DFT results

PBEsol ΔSCF on r2SCAN+rVV10 geometries gives a surface O atom (bonded to 3 Al, and to Al of the adsorbate; 0.1 Å below the adsorbate-free surface's top heavy atom) beside intact adsorbed AlEt3 on bare, unpassivated (0001) surface of the α polymorph of Al2O3 (adsorption density 0.73 nm⁻²) (remark: its lab check passed, but had no case like this; at best metastable, as a reacted form is lower) an O 1s binding energy (referenced to the vacuum level of the adsorbate-free surface, calibrated to one measured line) of 536.30 eV and an O 1s core-level shift with respect to the substrate line of 0.84 eV.

PBEsol ΔSCF on r2SCAN+rVV10 geometries predicts that an O atom (in C9H17HfN2O3; bonded to 2 O) of the adsorbed product of the step O-Hf(C5H5)(NMe2)2* + O3 → O-Hf(C5H5)(NMe2)(NMeCH2-OOOH)* (earlier: HfCp(NMe2)3 binds at O-H and loses NMe2 as HNMe2) on SiO2(101) (α-cristobalite, single SiOH: 4.9 nm⁻²) (adsorption density 0.61 nm⁻²) (remark: its lab check passed, but had no case like this; the product may have lower forms; less sure, as electrons probably drifted into a level that the hole pulls down) has an O 1s binding energy (referenced to the vacuum level of the adsorbate-free surface, calibrated to one measured line) of 540.76 eV and an O 1s core-level shift with respect to the substrate line of 2.81 eV.